Calculated properties

1. Zn5Te4Se [P3m1], holes: r2SCAN + SOC (remark: The undoped crystal's own electrons and holes change the coefficient by 10 μV/K or more up to 10¹⁸ per cm³ at 900 K, and the second set's often at heavier doping and lower temperature too. Those values hang on the gap, and on giving electrons and holes the same relaxation time. r2SCAN usually makes a gap too narrow. HSE06 gives these bands a gap of 1.22 eV) highest power factor over relaxation time (300 K) 2.4 ×10¹⁰ W/(m K² s), highest power factor over relaxation time (600 K) 8.5 ×10¹⁰ W/(m K² s), highest power factor over relaxation time (900 K) 17 ×10¹⁰ W/(m K² s)
2. CoCuPtS4 [Imma, No. 74], electrons as charge carriers: HSE06 + SOC highest power factor over relaxation time (300 K) 13 ×10¹⁰ W/(m K² s), highest power factor over relaxation time (600 K) 42 ×10¹⁰ W/(m K² s), highest power factor over relaxation time (900 K) 77 ×10¹⁰ W/(m K² s)
3. 2H-molybdenum diselenide, electrons as charge carriers: HSE06 + SOC highest power factor over relaxation time (with a coefficient of at least 100 microvolt per K, 300 K) 22 ×10¹⁰ W/(m K² s)
4. ordered WSe1.5S0.5 [P-6m2, No. 187], free holes: r2SCAN + SOC (remark: The undoped crystal's own electrons and holes change the coefficient by 10 μV/K or more up to 10¹⁸ per cm³ at 600 K and up to 10¹⁹ at 900 K, and the second set's often at heavier doping and lower temperature too. Those values, of which some even have their sign reversed, hang on the gap, and on giving electrons and holes the same relaxation time. r2SCAN usually makes a gap too narrow. HSE06 gives these bands a gap of 0.77 eV) highest power factor over relaxation time (300 K) 8.8 ×10¹⁰ W/(m K² s), highest power factor over relaxation time (600 K) 19 ×10¹⁰ W/(m K² s), highest power factor over relaxation time (900 K) 29 ×10¹⁰ W/(m K² s)
5. zinc germanium arsenide (ZnGeAs2) [P-4m2, No. 115], electrons as charge carriers: HSE06 + SOC highest power factor over relaxation time (300 K) 3.6 ×10¹⁰ W/(m K² s), highest power factor over relaxation time (600 K) 11 ×10¹⁰ W/(m K² s), highest power factor over relaxation time (900 K) 23 ×10¹⁰ W/(m K² s)
6. BaCaSi [Pnma, No. 62], electrons as charge carriers: r2SCAN + SOC (remark: The undoped crystal's own electrons and holes change the coefficient by 10 μV/K or more up to 10¹⁸ per cm³ at 600 K and up to 10¹⁹ at 900 K, and the second set's often at heavier doping and lower temperature too. Those values hang on the gap, and on giving electrons and holes the same relaxation time. r2SCAN usually makes a gap too narrow. HSE06 gives these bands a gap of 0.68 eV) highest power factor over relaxation time (with a coefficient of at least 100 microvolt per K, 300 K) 2.5 ×10¹⁰ W/(m K² s)
7. Ba3N6Si2Sr2 [C2/c, No. 15], free holes: HSE06 + SOC highest power factor over relaxation time (300 K) 9.8 ×10¹⁰ W/(m K² s), highest power factor over relaxation time (600 K) 18 ×10¹⁰ W/(m K² s), highest power factor over relaxation time (900 K) 20 ×10¹⁰ W/(m K² s)
8. Re4Si7 [Cm, No. 8], free holes: r2SCAN + SOC (remark: The undoped crystal's own electrons and holes change the coefficient by 10 μV/K or more up to 10¹⁹ per cm³ at 300 K, up to 10²⁰ at 600 K and up to 10²⁰ at 900 K, and the second set's often at heavier doping and lower temperature too. Those values, of which some even have their sign reversed, hang on the overlap, and on giving electrons and holes the same relaxation time. HSE06 gives these bands a gap of 0.25 eV) highest power factor over relaxation time (900 K) 12 ×10¹⁰ W/(m K² s)
9. epsilon-indium monoselenide, free holes: HSE06 + SOC highest power factor over relaxation time (900 K) 22 ×10¹⁰ W/(m K² s)
10. La4O12Ti3 [R-3, No. 148], free holes: r2SCAN + SOC highest power factor over relaxation time (900 K) 28 ×10¹⁰ W/(m K² s)
11. 57R-silicon carbide, electrons as charge carriers: r2SCAN + SOC highest power factor over relaxation time (with a coefficient of at least 100 microvolt per K, 300 K) 4.3 ×10¹⁰ W/(m K² s), highest power factor over relaxation time (with a coefficient of at least 100 microvolt per K, 600 K) 28 ×10¹⁰ W/(m K² s)
12. BaZr4(PO4)6 [R-3], electrons: r2SCAN + SOC (remark: The electrons are so heavy that they may hop rather than move in bands, which the calculation assumes) highest power factor over relaxation time (600 K) 4.2 ×10¹⁰ W/(m K² s), highest power factor over relaxation time (900 K) 4.4 ×10¹⁰ W/(m K² s)